DFT results

DFT (r2SCAN) run on MgZnO2, Pmc2₁ phase, with 6.25% of Mg replaced by Mo (1.3 × 10^21 cm^-3), ordered alloy, periodic array of neutral dopants, at the undoped r2SCAN lattice, site symmetry 1, no spin-orbit coupling (remark: not checked against measurements; another form is close in energy, and other methods may prefer it) finished: mean energy of the lowest Mo d resonance in the majority spin channel of the conduction band relative to the VBM = 2.82 eV, lower band edge of the lowest majority-channel Mo d resonance in the conduction band with respect to the VBM = 2.78 eV, top of the lowest majority-spin Mo d level in the conduction band above the valence band edge = 2.96 eV, occupied fraction of the lowest Mo d-derived majority-spin level inside the conduction band = 100 %, Mo character of the lowest majority spin Mo d-derived conduction-band level = 67 %